Simulation summary

Ag<sub>11</sub>In<sub>9</sub> in P2/m, No. 10
functional: r²SCAN
average QTAIM atomic volume of Ag: 19.5 Å³
average QTAIM atomic volume of In: 22.2 Å³

Cl<sub>6</sub>NbO<sub>4</sub>Pr<sub>3</sub> in P6<sub>3</sub>/m, No. 176
functional: r²SCAN
average QTAIM atomic volume of Pr: 18.0 Å³
average QTAIM atomic volume of Nb: 9.9 Å³
average QTAIM atomic volume of O: 13.5 Å³
average QTAIM atomic volume of Cl: 26.8 Å³

C<sub>3</sub>CuHf<sub>4</sub> in P6<sub>3</sub>/mmc, No. 194
functional: r²SCAN
average QTAIM atomic volume of Hf: 12.2 Å³
average QTAIM atomic volume of Cu: 20.9 Å³
average QTAIM atomic volume of C: 13.9 Å³

Na2PdPtIn4 in Amm2
functional: r²SCAN
average QTAIM atomic volume of Na: 9.3 Å³
average QTAIM atomic volume of Pd: 25.5 Å³
average QTAIM atomic volume of Pt: 28.8 Å³
average QTAIM atomic volume of In: 25.7 Å³